{"formula": "Rh(Zn) Σ11 (113)/[11̄0] symmetric tilt grain boundary, fcc Rh host with Zn at the boundary", "case": "X_Rh substitutional at the GB, distance to GB plane 1.3 Å, one X atom per 0.84 nm²", "xc": "r²SCAN", "remark": "this method missed its lab check", "segregation energy ΔE_seg from a bulk Rh substitutional site (negative if bound) [eV]": -0.13}